## FeBi2Ra3O9 (P-3m1, No. 164)
r²SCAN+U results
sizes of spin moments (with spin-orbit coupling, Fe): 3.91 μB

## Mn2Hf (P6_3/mmc, No. 194)
r2SCAN results
sizes of spin moments (with spin-orbit coupling, Hf): 0.22 μB